First-principles data

vdW-DF-cx run on ScZr2In3 in Cmmm, (100) surface, 8.8 Å film finished: work function = 3.95 eV